At the HSE06@PBE level, the (110) surface of SiSn [F-43m] (4.3 Å film, hydrogen-capped) shows a VBM depth below vacuum of 5.37 eV.